Calculations on hydrolytic cleavage of the indium–nitrogen bond of the InN model compound InCl<sub>2</sub>(H<sub>2</sub>O)-NH<sub>2</sub> by H<sub>3</sub>O⁺ in aqueous acid (extra explicit H2O: 3, etchant: 1 mol/L, reaction type: hydrolysis) with r²SCAN-D4/SMD//B3LYP-D4 (remark: this method missed its lab check; includes the metal's uptake of water; the metal may hold too few waters) yield a G<sub>rel</sub> of the reactant complex (RC) at 25 °C, with the infinitely separated reactants set to zero of -37.2 kJ mol⁻¹, a Gibbs energy of the transition state relative to the separated reactants (In-N breaks and H transfer, 25 °C) of 22.8 kJ/mol and a product-complex free energy at 25 °C, referenced to the free reactants of -17.4 kJ mol⁻¹.
Calculations on the initial uptake of HfCl4 after the inhibitor aniline (100 Pa; a full layer wherever it stays) on TiSi<sub>2</sub>(001) (C54, bare) vs. SiO<sub>2</sub> (amorphous, 4.1 OH/nm²) (gas-phase precursor at a pressure of 10 Pa) with transition-state theory on rev-vdW-DF2//r²SCAN+rVV10 (no better than guessing on published processes) (remark: this method missed its lab check on sticking probabilities; first steps on ideal surfaces, not a film's selectivity; one patch of a glass that a learned potential made; the limits are for a further step that takes 1 s or no time; the slab has a lower form; this approach missed its lab check on selectivity; uptake on TiSi2(001) is rough) yield a lower limit of lg(r_TiSi<sub>2</sub>(001)/r_SiO<sub>2</sub>) at 150 °C of -37.0, a lower limit of lg(r_TiSi<sub>2</sub>(001)/r_SiO<sub>2</sub>) at 250 °C of -32.9, a lower limit of lg(r_TiSi<sub>2</sub>(001)/r_SiO<sub>2</sub>) at 350 °C of -29.8, an upper limit of the common logarithm of the ratio of the uptake rate on the (001) surface of TiSi<sub>2</sub> to that on SiO<sub>2</sub> at 150 °C of -21.8, an upper limit of the common logarithm of the ratio of the uptake rate on the (001) surface of TiSi<sub>2</sub> to that on SiO<sub>2</sub> at 250 °C of -18.2 and an upper limit of the common logarithm of the ratio of the uptake rate on the (001) surface of TiSi<sub>2</sub> to that on SiO<sub>2</sub> at 350 °C of -15.3.
Calculations on an In atom (bonded to 5 O; 3.52 Å from the defect) at an O vacancy (charge +2; the missing O was bonded to 3 In; nearest metals In at 2.6 Å, In at 2.6 Å, In at 2.7 Å, In at 3.1 Å and In at 3.5 Å) in In-Ga-Zn oxide (amorphous, 3:1:1 metal atomic ratio) with HSE06 on r²SCAN geometries (remark: such values missed their lab check, which had only other elements; a learned potential made the glass) yield a C_Q (e²qQ/h) of ¹¹⁵In of -178 MHz.
With transition-state theory on rev-vdW-DF2//r²SCAN+rVV10, we obtain for the reaction O-H* + Ru(EtCp)2 → O-Ru(EtCp)* + EtCpH (Ru(EtCp)2 = bis(ethylcyclopentadienyl)ruthenium) on amorphous WO<sub>3</sub> with 4.1 OH/nm² (model of the native oxide on W) (1.46 nm² supercell, gas pressure 10 Pa) (remark: this method missed its lab check on sticking probabilities; a lower path may exist; one patch of a glass that a learned potential made) an Arrhenius activation energy at 250 °C, relative to the adsorbed state of 0.96 eV, a base-10 logarithm of the unimolecular rate constant from the adsorbed state in s⁻¹ at 250 °C of 3.5, a log10 k<sub>r</sub> (reverse reaction, k<sub>r</sub> in s⁻¹) at 250 °C of 11.3 and a log10 of the reaction probability at 250 °C of -8.1.
With DD-RSH-CAM, we obtain for Li<sub>Cd</sub> in cubic cadmium sulphide [F-43m, No. 216] (remark: this method missed its lab check) a maximum stable charge state of 1 e and a lower end of the stable charge-state range of -1 e.
With transition-state theory on r²SCAN+rVV10, we obtain for the reaction [CHO2]* + MoCl5 → Cl* + [CHO2]MoCl4 at a full inhibitor layer of HCOOH (bound by HCOOH + OH* → CHO2* + H2O; 4.1 per nm²), less one molecule per cell, on a-SiO<sub>2</sub> with a surface OH coverage of 4.1 per nm² (1.45 nm² supercell, gas pressure 10 Pa) (remark: not checked against measurements; a higher saddle may lie on the way; an unconfirmed saddle; one patch of a glass that a learned potential made; the slab has a lower form; with estimated vibrations) an Arrhenius activation energy at 400 °C, relative to the adsorbed state of 1.29 eV, a log10 of the forward prefactor in s⁻¹ at 400 °C, with the adsorbed state as the initial state of 12.6, a base-10 logarithm of the unimolecular rate constant from the adsorbed state in s⁻¹ at 400 °C of 2.9, a log10 k<sub>r</sub> (reverse reaction, k<sub>r</sub> in s⁻¹) at 400 °C of 7.7 and a log10 of the reaction probability at 400 °C of -7.8.
Calculations on SrSnO<sub>3</sub> perovskite (+3% biaxial strain in the (001) film plane, Pnma symmetry, axes of the pseudocubic cell with a ≤ b) with PBEsol on r²SCAN+rVV10 geometries (remark: not checked against measurements) yield a site-averaged aa component of the Sr Born effective charge tensor of 2.56 e, a mean strontium dynamical effective charge along the b axis of 2.56 e, an average Born effective charge of Sr along the c axis of 2.46 e, a site-averaged aa component of the Sn Born effective charge tensor of 4.37 e, a mean tin dynamical effective charge along the b axis of 4.37 e and an average Born effective charge of Sn along the c axis of 4.21 e.
Calculations on Ti-doped polar orthorhombic Hf<sub>0.5</sub>Zr<sub>0.5</sub>O<sub>2</sub> (Pca2₁) with Ti on 6.25% of cation sites ((111) film under +2% biaxial strain, one quasirandom Hf<sub>15</sub>Zr<sub>15</sub>Ti<sub>2</sub>O<sub>64</sub> supercell, lowest of the unconstrained polarization-reversal paths found, 32 f.u. reversed) with r²SCAN+rVV10 yield a cell volume per cation at the saddle point of 33.76 Å^3 and a computed VBM–CBM gap (at the transition state) of 3.70 eV.